- transition state of the gas-phase protolysis Co(EtCp)2 + HCOOH → Co(EtCp)(HCOO) + EtCpH, quartet path; EtCpH: 1-ethylcyclopentadiene: ωB97X-D3(BJ) r(Co–C) for the bond being broken 2.25 Å, Mayer bond order of the scissile cobalt–carbon bond 0.80, r(H–O) for the bond being broken 1.26 Å, Mayer bond order of the scissile hydrogen–oxygen bond 0.43, length of the developing cobalt–oxygen bond 2.02 Å, Mayer bond order (MBO) of the Co–O bond being formed 0.38